DFT results

Calculations on SnO2 (P21/c) with G0W0 from r2SCAN (with r2SCAN's spin-orbit coupling added) yield a calculated direct QP gap (G₀W₀+SOC) of 3.69 eV and a smallest vertical gap minus band gap by single-shot GW including spin-orbit effects of 0.08 eV.
Calculations on HgBeTe2 (I-42d) with G0W0 from r2SCAN (with r2SCAN's spin-orbit coupling added) yield a calculated direct QP gap (G₀W₀+SOC) of 1.78 eV and a smallest vertical gap minus band gap by single-shot GW including spin-orbit effects of 0.00 eV.
Calculations on Ba5Sb2O2 (P4/mmm) with G0W0 from r2SCAN (with r2SCAN's spin-orbit coupling added) yield a calculated direct QP gap (G₀W₀+SOC) of 1.09 eV and a smallest vertical gap minus band gap by single-shot GW including spin-orbit effects of 0.00 eV.
With G0W0 from r2SCAN (with r2SCAN's spin-orbit coupling added), we obtain for PbHgS2 (R-3m) a calculated direct QP gap (G₀W₀+SOC) of 1.35 eV and a smallest vertical gap minus band gap by single-shot GW including spin-orbit effects of 0.71 eV.
With G0W0 from r2SCAN (with r2SCAN's spin-orbit coupling added), we obtain for CsSbSe3 (Immm) a calculated direct QP gap (G₀W₀+SOC) of 1.71 eV and a smallest vertical gap minus band gap by single-shot GW including spin-orbit effects of 0.02 eV.
Calculations on Sr4As2O (P4/nmm) with G0W0 from r2SCAN (with r2SCAN's spin-orbit coupling added) yield a calculated direct QP gap (G₀W₀+SOC) of 1.97 eV and a smallest vertical gap minus band gap by single-shot GW including spin-orbit effects of 0.10 eV.
With G0W0 from r2SCAN (with r2SCAN's spin-orbit coupling added), we obtain for Nb2TeSe3I4 (Pc) a calculated direct QP gap (G₀W₀+SOC) of 1.55 eV and a smallest vertical gap minus band gap by single-shot GW including spin-orbit effects of 0.00 eV.
Calculations on Al4O3(AsO4)2 (P-1) with G0W0 from r2SCAN (with r2SCAN's spin-orbit coupling added) yield a calculated direct QP gap (G₀W₀+SOC) of 6.30 eV and a smallest vertical gap minus band gap by single-shot GW including spin-orbit effects of 0.05 eV.
Calculations on BaBeHF3 (Pnma) with G0W0 from r2SCAN (with r2SCAN's spin-orbit coupling added) yield a calculated direct QP gap (G₀W₀+SOC) of 9.72 eV and a smallest vertical gap minus band gap by single-shot GW including spin-orbit effects of 0.06 eV.
Calculations on Ca2Cd2As2Se (R-3m) with G0W0 from r2SCAN (with r2SCAN's spin-orbit coupling added) yield a calculated direct QP gap (G₀W₀+SOC) of 1.76 eV and a smallest vertical gap minus band gap by single-shot GW including spin-orbit effects of 0.00 eV.
Calculations on TaReO6 (P4/n) with G0W0 from r2SCAN (with r2SCAN's spin-orbit coupling added) yield a calculated direct QP gap (G₀W₀+SOC) of 2.23 eV and a smallest vertical gap minus band gap by single-shot GW including spin-orbit effects of 0.04 eV.
Calculations on Na2BiSbSe4 (P2/m) with G0W0 from r2SCAN (with r2SCAN's spin-orbit coupling added) yield a calculated direct QP gap (G₀W₀+SOC) of 1.42 eV and a smallest vertical gap minus band gap by single-shot GW including spin-orbit effects of 0.17 eV.